Simulation summary

At the r²SCAN level, Ta substituting for Nb in ScSi2NbO8 in I-4m2 (1 in 4) shows a ΔE_sub of -0.70 eV.
According to GGA-PBE, In substituting for Pd in L10 ZnPd in P4/mmm (1 in 16) has a ΔE_sub of 1.76 eV.
At the rSCAN level, Bi substituting for Ge in GeSi7 in R3 (1 in 4) (remark: doubtful: it includes the strain energy of another functional's geometry) shows a ΔE_sub of 1.26 eV.
At the GGA-PBE level, B incorporated on the C sublattice (B(C)) (next to 2 Hf and 4 Ta) in C4HfTa3 in R-3m, No. 166 (+3% (111) epitaxial strain, dopant fraction 1/16) shows a ΔE_sub of 0.15 eV.